Calculated properties

Formula, System, Theory, Remark, Result
"Ti adatom on monolayer WSe₂, biaxial tensile strain ε = 1.5%, single-adatom limit", -, GGA-PBEsol, the same calculation in r2SCAN+rVV10 missed its lab check on metal adatoms; a closer site of lower spin may have been missed, energy change on adsorbing an isolated atom on the surface (negative if bound) -2.158 eV
amorphous In-Ga-Zn-O (In:Ga:Zn = 3:1:2), "In atom (bonded to 5 O; 2.84 Å from the defect) at an O vacancy with one H 4.0 Å away (charge -1; as H on metal; the missing O was bonded to 2 In and 2 Zn; the metals nearest to the vacant site are In at 1.3 Å, In at 1.7 Å, In at 2.8 Å, Zn at 3.8 Å and Ga at 3.8 Å)", HSE06 on r2SCAN geometries, "such values missed their lab check, which had only other elements; a learned potential made the glass; metals trap two of the electrons, and in HSE06 such forms are almost never as stable as charge +1", ¹¹⁵In quadrupolar coupling constant C_Q 457 MHz
Ga-site vacancy close to the SiO₂/GaN(11̄00) interface, "6.3 Å inside the GaN layer from interface no. 1, 4-fold N coordination", r2SCAN meta-GGA, one site in one model; the defect moves or rebonds away from this site; a broken-symmetry spin state; the same calculation in HSE06 missed its lab check, "disproportionation energy U_eff for 2 D^q → D^(q+1) + D^(q−1), q = +2 -0.41 eV; disproportionation energy U_eff for 2 D^q → D^(q+1) + D^(q−1), q = +1 0.09 eV"
the reaction Cu(hfac)(cod)* → Cu(CF3C(O)CC(CF3)O)(cod)* + H* on Al-terminated θ-CuAl2(001) precovered with 21.9 Cu per nm², "1.83 nm² cell, cod: 1,5-cyclooctadiene, hfac: hexafluoroacetylacetonate", optB88-vdW//rev-vdW-DF2, "the same calculation in rev-vdW-DF2 missed its lab check on clean surfaces' barriers; the surface itself rearranges; the layer rearranges into a lower form than its reference; an adsorbed state may be short-lived; it may split as it lands; the barrier may be far too high, as the path may not begin at the reactant's lowest pose; counts from the reactant's rearranged layer; the top may be too high, as its layer is in a higher form than the reactant's; the layer is metastable", activation energy from the adsorbed reactant 1.59 eV
near-interface H interstitial in SiO₂/Si(111), "d = 0.8 Å from interface 2 into a-SiO₂, bonding: 1 O (q = +1), 1 Si (q = -1)", HSE06 hybrid DFT, one site in one model; this method missed its lab check, "thermodynamic charge-state transition energy (+1/-1) from the top of the silicon valence band 0.73 eV; trap depth below the Si conduction band, +1/-1 transition 0.39 eV; (+1/-1) charge transition level above the a-SiO₂ VBM 4.37 eV; E_C − E_t (+1/-1, a-SiO₂) 3.10 eV"
monoclinic gallium oxide, "V_O-Sn_Ga associate, with the Ga site 4-coordinated by O (⟨d⟩ = 1.84 Å) and the O site 3-coordinated by Ga (⟨d⟩ = 1.91 Å), net spin moment 1 μ_B at q = +2, 0 μ_B at q = +1, q = +2 metastable", HSE06 hybrid DFT, one charge is never the lowest (negative U); the pair isn't bound at some charges; such values missed their lab check, full width at half maximum of the emission band at 0 K for electron capture at charge +2 0.48 eV
rutile germanium dioxide, "point defect Ir_Ge, charge 0, spin 1/2, about D2h symmetry, nucleus: O with 2 Ge at 1.88 Å and 1 Ir at 1.94 Å, 1.94 Å from the atom with the most spin, mean of 2 alike", r2SCAN on HSE06 geometries, in a test radical the isotropic part was over 25% off the all-electron value, Fermi contact hyperfine coupling a_iso of ¹⁷O -12.0 MHz; electron–nuclear dipolar coupling constant T for ¹⁷O (A∥ = A_iso + 2T) -15.3 MHz
gaseous CoCp(NH3), name: ammine(cyclopentadienyl)cobalt, G0W0@ωB97X-D3(BJ)//ωB97X-D3(BJ), not checked against measurements, "binding energy of occupied level 7, counted from the highest, with levels of like energy grouped 9.2 eV; binding energy of occupied level 8, counted from the highest, with levels of like energy grouped 12.1 eV; binding energy of occupied level 9, counted from the highest, with levels of like energy grouped 12.2 eV; binding energy of occupied level 10, counted from the highest, with levels of like energy grouped 12.8 eV; binding energy of occupied level 11, counted from the highest, with levels of like energy grouped 12.8 eV; binding energy of occupied level 12, counted from the highest, with levels of like energy grouped 13.7 eV"
reaction Si3H8* → SiH3SiH2SiH2* + H* on Si-terminated IrSi(011) (axes b < a < c) precovered with 4.4 PF3 per nm², simulation cell of 1.57 nm² in the surface plane, harmonic transition-state theory on rev-vdW-DF2, this method missed its lab check on clean surfaces' barriers, "log10(k_f/s⁻¹) at 200 °C 0.8; log10(k_f/s⁻¹) at 300 °C 2.5; log10(k_f/s⁻¹) at 400 °C 3.7; lg(k_rev/s⁻¹) at 300 °C, site-normalised, unit coverages -0.8; log10 of the reactive sticking probability at 300 °C, assuming no blocking by the layer -11.1"
F on O's site in amorphous In-Zn oxide (In:Zn = 5:1), "at an O site originally bonded to Zn at 1.97 Å, Zn at 2.01 Å, In at 2.16 Å, In at 2.18 Å", r2SCAN meta-GGA, a learned potential made the glass; not checked against measurements; one site in one model, "Fermi level, counted upwards from the conduction band minimum, at which the ion takes two electrons and parts into a neutral O vacancy and a distant ion (charge +1) 1.37 eV"
hexagonal lanthanum oxide, "Hᵢ-N_O associate, charge +1, spin 1/2, on the O site with 6 La at a mean 2.73 Å, about C1 symmetry, nucleus: N with 1 H at 1.03 Å and 6 La at 2.78 to 2.92 Å, part of the defect and with the most spin", r2SCAN on HSE06 geometries, this charge is never the stable one; in a test radical the isotropic part was over 25% off the all-electron value, a_iso(¹⁴N) 42.2 MHz; axial part b of the ¹⁴N hyperfine interaction (A∥ = a_iso + 2b) 36.7 MHz
Ti-for-W substitution at the coincidence interface of Si-terminated 3C-SiC(111) on tetragonal WSi₂(110), "preferred site, area per solute 0.71 nm², surface cell ratio 4:9, relative rotation 0.2°, residual SiC strain -1.7% / -2.5%", r2SCAN meta-GGA, "an idealized interface, with no sites tried inside the SiC", distance from the Ti solute to the nearest Si atom 2.61 Å; distance from the Ti solute to the nearest C atom 2.76 Å; distance from the Ti solute to the nearest W atom 3.29 Å; net Bader charge of the Ti solute 1.25 e; Hirshfeld magnetic moment on the Ti solute atom 0.00 μB; Voronoi volume V_V of solute Ti 14.7 Å^3